{"formula": "Zr3Hf3N8", "sg": "Imm2", "xc": "DFT (PBE)", "arithmetic mean of the Voigt and Reuss shear moduli [GPa]": 89.90, "Hill-averaged Young's modulus [GPa]": 235.9}
{"formula": "PdCo3GeSi3", "sg": "#146", "case": "uniaxial strain ∥ [0001]: -1.2%", "xc": "MACE-MPA-0 (machine-learned potential)", "E(ε) − E(0) [meV per atom]": 1.352, "uniaxial stress (tension positive) [GPa]": -3.039}
{"formula": "In3Li", "sg": "#221", "case": "with the lattice vectors of YIn3", "xc": "DFT (PBEsol)", "arithmetic mean of the Voigt and Reuss shear moduli [GPa]": 9.91, "Hill-averaged Young's modulus [GPa]": 26.80, "C11 [GPa]": 45.38, "C12 [GPa]": 22.71, "C44 [GPa]": 9.06, "Poisson's ratio from the Hill-averaged bulk and shear moduli": 0.352}
{"formula": "W3Ta2", "sg": "#69", "case": "uniaxial strain ∥ [100]: +2%", "xc": "DFT (r2SCAN)", "mean density of states in a window of roughly ±0.2 eV centred on EF [states/eV per atom]": 0.571}
{"formula": "SrSn2", "sg": "P6/mmm", "xc": "SCAN", "remark": "doubtful", "Fermi-surface average of vF [10⁵ m/s]": 7.314}
{"formula": "CaIrO3-type Ga2O3", "xc": "PBEsol+D3(BJ)", "remark": "doubtful: it includes the strain energy of another functional's geometry", "energy relative to the C2/m phase [meV per atom]": 233.8}
{"formula": "Zn3Ni3Ge2", "sg": "#25", "xc": "PET-OMAD-S (machine-learned potential)", "volume [Å³ per atom]": 12.5}
{"formula": "MgSiN2", "sg": "R3m", "case": "+1.5% biaxial strain in the (0001) plane", "xc": "DFT (PBE)", "E(ε) − E(0) [meV per atom]": 5.501, "⟨σ∥⟩ (tension positive) [GPa]": 5.300}
{"formula": "SrNbO2S", "sg": "P4/mmm", "xc": "DFT (LDA)", "C33 [GPa]": 249.2, "C44 [GPa]": 29.22, "Poisson's ratio from the Hill-averaged bulk and shear moduli": 0.298, "speed of sound (longitudinal, polycrystalline) [km s⁻¹]": 6.820, "polycrystalline transverse sound velocity [km s⁻¹]": 3.659, "Debye temperature from elastic constants [K]": 486.6}
{"formula": "chalcopyrite CdGeAs2", "sg": "#122", "xc": "DFT (r2SCAN)", "remark": "doubtful: the gap is so narrow that the bands may be crossed or inverted", "calculated band gap Eg [eV]": 0.08, "experiment": "band gap 0.53 eV (chalcopyrite, 298 K)"}
{"formula": "beta-Sn", "sg": "I41/amd", "xc": "SCAN", "mean density of states in a window of roughly ±0.2 eV centred on EF [states/eV per atom]": 0.455, "Fermi-surface average of vF [10⁵ m/s]": 13.27}
{"formula": "MgCdZn2Te4", "sg": "Cm", "case": "-0.75% biaxial strain in the (001) plane", "xc": "DFT (r2SCAN)", "cell length a [Å]": 14.66, "cell length b [Å]": 4.410, "unit-cell parameter c [Å]": 7.817, "ρ_calc [g cm⁻³]": 5.181, "mean nearest-neighbor separation [Å]": 2.685, "minimum distance from Zn to its nearest neighbors [Å]": 2.641}
{"formula": "ZrCs2F4Br2", "sg": "#123", "case": "uniaxial strain ∥ [001]: +1%", "xc": "DFT (LDA)", "remark": "doubtful: it includes the strain energy of another functional's geometry", "E(ε) − E(0) [meV per atom]": 2.579}
{"formula": "Al6Ru3Ti", "sg": "#38", "xc": "DFT (r2SCAN)", "cell length a [Å]": 4.354, "cell length b [Å]": 4.352, "unit-cell parameter c [Å]": 14.87, "ρ_calc [g cm⁻³]": 6.049, "mean nearest-neighbor separation [Å]": 2.567, "minimum distance from Al to its nearest neighbors [Å]": 2.507}
{"formula": "Co2PtNi", "sg": "P4/mmm", "xc": "RPBE", "volume [Å³ per atom]": 12.5}
{"formula": "MnI2", "case": "sheet, -2% uniaxial strain along a shortest lattice vector", "xc": "DFT (PBEsol)", "magnetization M [μB per atom]": 0.00}
{"formula": "SnPtAgLi", "sg": "#216", "xc": "MACE-MPA-0 (machine-learned potential)", "wavenumber of the lowest-lying optical phonon at the Brillouin zone centre (negative if imaginary) [cm⁻¹]": 111.8}
{"formula": "K2Ca2AsBi", "sg": "#99", "xc": "LAK", "compression modulus [GPa]": 22}
{"formula": "ZnPb2H6", "sg": "#139", "xc": "DFT (LDA)", "density of states at the Fermi level [states/eV per atom]": 0.146}
{"formula": "TiHfFe2O6", "sg": "#146", "case": "external pressure of 4.5 GPa", "xc": "DFT (LDA)", "change in cell volume [%]": -5.705}
{"formula": "VCoSi", "sg": "Pnma", "case": "-3% biaxial strain in the (100) plane", "xc": "DFT (PBE)", "mean density of states in a window of roughly ±0.4 eV centred on EF [states/eV per atom]": 0.695, "E(ε) − E(0) [meV per atom]": 28.39, "⟨σ∥⟩ (tension positive) [GPa]": -12.80}
{"formula": "Al3PAsSb", "sg": "#156", "xc": "DFT (PBEsol)", "compression modulus [GPa]": 68}
{"formula": "Zr3HfO8", "sg": "#25", "case": "(010) plane strained biaxially by +2%", "xc": "GLLB-SC", "calculated band gap Eg [eV]": 7.24}
{"formula": "SnHfSe4", "sg": "#12", "case": "(100) plane strained biaxially by +3.6%", "xc": "PET-OMat-S+D3(BJ) (machine-learned potential)", "volume [Å³ per atom]": 25.9}